Computed values

compound	space group	system	theory	remark	result
Sc5FeSe6	P-31m	-	DFT (r2SCAN)	not the ground state	volume 20.2 Å³ per atom
CsRb3K2As2	P3m1	under uniaxial strain of -2% in the [0001] direction	DFT (PBEsol)	without LO-TO splitting	highest zone-center phonon frequency 124 cm⁻¹